DFT results

crystal	system	functional	remark	result
bare Cu(111)	surface Cu atom (bonded to 9 Cu, and to Si of the adsorbate; level with the adsorbate-free surface's top heavy atom; Cu-Cu 2.48 to 2.61 Å, Cu-adsorbate Si 2.27 Å; one of 2 alike) beside intact adsorbed SiCl2, coverage 1.14 per nm²	r2SCAN on r2SCAN+rVV10 geometries	at best metastable, as a reacted form is lower	ground-state Bader charge of Cu -0.16 e; Bader atomic charge q(Cu) in the core-hole final state, hole charge counted 0.36 e
an extra Cu atom in amorphous GeO2	charge +1, mean over cells	r²SCAN	a learned potential made the glass	Bader charge of copper (Cu) at the saddle point of the diffusion hop 0.77 e; M_tot at the migration TS 0 μ_B; minimum Cu–neighbour separation at the saddle point of the migration path 1.97 Å; glass strain energy at the top of the migration barrier 0.61 eV